First-principles data

Within r2SCAN shifted to the HSE06 gap, MgCd₂O₃ [P3̄m1] is found to have an ordinary index no at 589 nm (E ⊥ c) of 2.16 and an index of refraction along c at a wavelength of 589 nm of 2.23.

FeCo₄ [I4/mmm] was studied in r²SCAN, where its g(EF) equals 0.79 per eV per atom.

C₁₀H₄O₄Pb [P1̄] was studied in HSE, where its calculated min. direct gap equals 3.88 eV, its calculated fundamental gap including spin–orbit effects equals 3.77 eV and its calculated direct band gap with SOC equals 3.86 eV.

ordered YSe₁.₇₅S₀.₂₅ [P1] was studied in r2SCAN shifted to the HSE06 gap, where its calculated excess of the optical onset over the energy gap equals 1.24 eV, its direct absorption edge (α = 10 μm⁻¹) equals 1.72 eV and its ideal solar cell efficiency for a 0.5 μm thick absorber with direct absorption only equals 3.4 %.